Computed values

- perovskite-type NbO3Rb in #38: r2SCAN meta-GGA high-frequency dielectric constant ε_∞ (r2SCAN) 4.65
- CSi in #61: r2SCAN meta-GGA high-frequency dielectric constant ε_∞ (r2SCAN) 6.55; vs lab value: CSi (3C, F-43m): electronic permittivity = 6.5
- Be4B6O13 in I-43m: r2SCAN meta-GGA high-frequency dielectric constant ε_∞ (r2SCAN) 2.88
- F6GeTi in #9: r2SCAN meta-GGA high-frequency dielectric constant ε_∞ (r2SCAN) 2.59
- Al2BeSe4 in #82: r2SCAN meta-GGA high-frequency dielectric constant ε_∞ (r2SCAN) 5.59
- HfO4Sn in #7: r2SCAN meta-GGA high-frequency dielectric constant ε_∞ (r2SCAN) 4.39
- Al2N3Sc in #36: r2SCAN meta-GGA high-frequency dielectric constant ε_∞ (r2SCAN) 5.02
- LiCuO in I4/mmm: r2SCAN meta-GGA high-frequency dielectric constant ε_∞ (r2SCAN) 5.43
- Ge4HfS6 in #161: r2SCAN meta-GGA high-frequency dielectric constant ε_∞ (r2SCAN) 10.76
- Al2C7N2Si7 in #36: r2SCAN meta-GGA high-frequency dielectric constant ε_∞ (r2SCAN) 6.01
- pyrite FeS2 in Pa-3: r2SCAN meta-GGA high-frequency dielectric constant ε_∞ (r2SCAN) 15.08; vs lab value: electronic permittivity = 21.32 (infrared reflectivity oscillator fit)
- AlN in #156: r2SCAN meta-GGA high-frequency dielectric constant ε_∞ (r2SCAN) 4.23; vs lab value: AlN (P63mc): electronic permittivity = 4.6
- N4Si2W in #194: r2SCAN meta-GGA high-frequency dielectric constant ε_∞ (r2SCAN) 6.61
- calcite-type AlBO3: r2SCAN meta-GGA high-frequency dielectric constant ε_∞ (r2SCAN) 3.04
- HgO6V2 in #60: r2SCAN meta-GGA high-frequency dielectric constant ε_∞ (r2SCAN) 6.82
- Ru4Sn6Te6Th in #148: r2SCAN meta-GGA high-frequency dielectric constant ε_∞ (r2SCAN) 22.42